First-principles data

crystal  symmetry  theory  remark  computed onset above band gap [eV]  onset of direct absorption at 10 per μm [eV]  direct absorption at 589 nm [per μm]  efficiency of an ideal solar cell 0.5 μm thick by direct absorption [%]
InGa2PaCl8  P2/m  r2SCAN+rVV10 shifted to the HSE06 gap  -  0.30  2.89  0.00  11.3
FrRbAt2O6  Pm, #6  r2SCAN shifted to the HSE06 gap+SOC  -  0.01  3.18  0.97  19.3
Mn3O5(OH)  Cm  r2SCAN+U shifted to the HSE06 gap  -  0.23  2.60  0.00  12.5
Sr2ZnRuO5  Cmc2_1, #36  r2SCAN shifted to the HSE06 gap  -  0.59  3.18  0.00  7.4
C24H22Cl2N4O6  P-1  r2SCAN+rVV10 shifted to the HSE06 gap  -  0.72  3.15  0.00  4.3
CdTeAt  C2/m, #12  r2SCAN+rVV10 shifted to the HSE06 gap  -  0.62  2.78  0.72  14.4
Sr5Ge2N6  C2/c  r2SCAN shifted to the HSE06 gap  -  0.43  3.68  0.00  4.5
MgNbF6  C2/m  r2SCAN shifted to the HSE06 gap  -  0.06  8.02  0.00  3.3
Ra2H2Po  I4/mmm  r2SCAN+rVV10 shifted to the HSE06 gap  -  0.20  3.27  0.00  12.8
CdPSe2S  C2/m, #12  r2SCAN+rVV10 shifted to the HSE06 gap  -  0.82  3.50  0.00  3.0
ordered BiOI0.5Cl0.5  P4mm, #99  r2SCAN shifted to the HSE06 gap+SOC  -  0.62  3.05  0.00  9.6
BaTbAgS3  C2/m, #12  r2SCAN+rVV10 shifted to the HSE06 gap  4f levels left out  0.79  3.51  0.30  10.6
DyPN2  Pmmn  r2SCAN shifted to the HSE06 gap  4f levels left out  1.29  3.07  0.00  2.3
Na2ZnPo2  Ibam  r2SCAN+rVV10 shifted to the HSE06 gap  -  0.05  2.37  4.2  28.3
K2SrUTe4  P2/m, #10  r2SCAN+rVV10 shifted to the HSE06 gap  -  0.49  2.74  2.9  15.4
Li3Mn2Cr2O8  P-1  r2SCAN+U shifted to the HSE06 gap  -  0.38  3.78  0.00  5.6
Hf2NiRuSb2  I-42d  r2SCAN shifted to the HSE06 gap  -  0.70  1.88  17  14.2
C18H16B2F8N4  P-1, #2  r2SCAN+rVV10 shifted to the HSE06 gap  -  0.04  2.89  0.00  6.1
NH4AgMoS4  I-4, #82  r2SCAN+rVV10 shifted to the HSE06 gap  -  0.32  2.37  0.00  13.1
(NH4)2MoS4  Pnma, #62  r2SCAN+rVV10 shifted to the HSE06 gap  -  0.20  2.69  0.00  12.3
double perovskite Sr2InIrO6  -  r2SCAN shifted to the HSE06 gap  -  0.07  1.61  14  27.8
C14H6Br2S4  P2_1/c, #14  r2SCAN+rVV10 shifted to the HSE06 gap  -  0.15  2.53  0.00  9.7
Li3CuF7  Cm, #8  r2SCAN shifted to the HSE06 gap  -  0.08  1.03  8.8  27.9
ordered HgIn0.5Al0.5Cl2  Cm, #8  r2SCAN+rVV10 shifted to the HSE06 gap  -  0.15  1.31  17  27.5
CaFe2I8  C2/m  r2SCAN+U+rVV10 shifted to the HSE06 gap  -  0.04  2.29  0.00  19.1
C12H12N4  C2/c, #15  r2SCAN+rVV10 shifted to the HSE06 gap  -  0.01  2.29  6.3  25.2
KCoHfS3  P2_1/m, #11  r2SCAN shifted to the HSE06 gap  -  0.12  1.94  7.5  29.2
CsHfS3  C2/c, #15  r2SCAN+rVV10 shifted to the HSE06 gap  -  0.16  3.26  0.00  6.0
Al3AsTe3  Cm  r2SCAN+rVV10 shifted to the HSE06 gap  -  1.12  3.20  0.44  11.4
Bi2CdO6  P321, #150  r2SCAN shifted to the HSE06 gap  -  0.30  2.47  6.9  22.8
BaAsSe2F  P-1  r2SCAN+rVV10 shifted to the HSE06 gap  -  0.29  2.76  0.00  12.8
TiTaSbO6  P-31c  r2SCAN shifted to the HSE06 gap  -  0.39  3.18  0.00  12.8